* Cs2AuBi in P42/m: HSE06 calculated smallest direct gap 1.32 eV, calculated electronic band gap Eg with SOC included 1.22 eV
* BiScSe3 in Pnma: r2SCAN+rVV10 calculated smallest direct gap 1.51 eV
* Sr4NiO5 in C2/m, spin-paired calculation: r2SCAN+U calculated smallest direct gap 2.83 eV
* La2YRuO6 in P21/c: HSE06 calculated smallest direct gap 2.12 eV
* ScAuSi in F-43m: HSE06 calculated smallest direct gap 1.92 eV
* BaMgMnN2 in P4/nmm: HSE06 calculated smallest direct gap 0.82 eV
* NiAs-type manganese telluride: HSE06 calculated smallest direct gap 2.14 eV [measured: smallest direct gap = 1.3 eV (NiAs type, approximate)]
* CrI2 in Cmc21: HSE06 calculated smallest direct gap 2.57 eV